DFT results

Crystal & Symmetry & Method & Compression modulus [GPa] \\
\hline
MnTiSe$_4$ & P2/m & r²SCAN+rVV10 & 34 \\
KHS2O7 & P21/c & r2SCAN & 17 \\
Zr$_2$As$_3$Se & P4/nmm & r2SCAN & 111 \\
ilmenite-type ZnMnO$_3$ & - & r²SCAN+rVV10 & 202 \\